PBEsol on HSE06 geometries gives a vanadium-on-Ti substitution in anatase (O2Ti) (charge -1, spin 1, about C2v symmetry, nucleus: Ti with 6 O at 1.93 to 2.01 Å, 3.0 Å from the atom with the most spin, mean of 2 alike) (remark: hardly checked against measurements for such a metal) a ⁴⁷Ti isotropic hyperfine coupling constant of -2.29 MHz and a ⁴⁷Ti anisotropic hyperfine coupling b (A∥ = a + 2b) of -0.08 MHz.